{"compound": "Mg3ZnGe2O8", "space_group": "#166", "method": "r2SCAN meta-GGA", "average electron effective mass [m₀]": 0.32}
{"compound": "Cu2CdSiSeTe3", "space_group": "#8", "method": "HSE06 hybrid DFT", "average electron effective mass [m₀]": 0.12}
{"compound": "NaLiZnSeS", "space_group": "Cm", "method": "DFT (PBEsol)", "average electron effective mass [m₀]": 0.17}
{"compound": "Ca2ZnO3", "space_group": "#71", "method": "r2SCAN+rVV10", "average electron effective mass [m₀]": 0.62}
{"compound": "CaMg3Se4", "space_group": "Cm", "method": "DFT (PBEsol)", "average electron effective mass [m₀]": 0.21}
{"compound": "InAlO3", "space_group": "#148", "method": "DFT-LDA", "average electron effective mass [m₀]": 0.30}
{"compound": "Hg3ZnS4", "space_group": "#160", "method": "HISS", "average electron effective mass [m₀]": 0.12}
{"compound": "B2PN", "space_group": "P-4m2", "method": "AM05", "average electron effective mass [m₀]": 0.27}
{"compound": "ZnGa2SnN4", "space_group": "#82", "method": "r2SCAN meta-GGA", "average electron effective mass [m₀]": 0.12}
{"compound": "TlMgYCl6", "space_group": "#149", "method": "r2SCAN meta-GGA", "remark": "doubtful", "average electron effective mass [m₀]": 2.93}
{"compound": "KRbLaYTe2S2", "space_group": "#10", "method": "r2SCAN meta-GGA", "remark": "doubtful", "average electron effective mass [m₀]": 0.49}
{"compound": "Ba3CaSi8", "space_group": "#155", "method": "HSE06 hybrid DFT", "remark": "doubtful: the gap is so narrow that the bands may be inverted", "average electron effective mass [m₀]": 0.37}
{"compound": "SnGeS4", "space_group": "#112", "method": "TASK", "remark": "doubtful", "average electron effective mass [m₀]": 0.35}
{"compound": "rocksalt cesium fluoride", "space_group": "#225", "system": "under uniaxial strain of +1.6% in the [001] direction, other dimensions fixed", "method": "DFT-LDA", "average electron effective mass [m₀]": 0.40}
{"compound": "SrCaMgP2", "space_group": "#36", "method": "HSE06 hybrid DFT", "average electron effective mass [m₀]": 0.35}
{"compound": "MgSc2SiO6", "space_group": "#87", "method": "r2SCAN meta-GGA", "average electron effective mass [m₀]": 1.22}
{"compound": "CaSiSeO6", "space_group": "P312", "method": "HSE06 hybrid DFT", "average electron effective mass [m₀]": 0.64}
{"compound": "Ca4Cl5F3", "space_group": "#6", "method": "EV93", "average electron effective mass [m₀]": 1.26}
{"compound": "B5N4Sb", "space_group": "#82", "method": "GFN1-xTB (tight binding)", "average electron effective mass [m₀]": 1.87}
{"compound": "Mo3S4SeTe", "space_group": "Cm", "method": "r2SCAN+D3(BJ)", "average electron effective mass [m₀]": 0.64}
{"compound": "HgZn3S2Se2", "space_group": "#35", "method": "DFT (PBEsol)", "average electron effective mass [m₀]": 0.09}
{"compound": "Ti2Si3C5", "space_group": "#156", "method": "r2SCAN-L", "remark": "doubtful", "average electron effective mass [m₀]": 1.73}
{"compound": "CaCu2SiS4", "space_group": "#121", "method": "mBJ", "average electron effective mass [m₀]": 0.96}
{"compound": "KScIn2Br6", "space_group": "#146", "method": "HSE06 hybrid DFT", "remark": "doubtful", "average electron effective mass [m₀]": 2.43}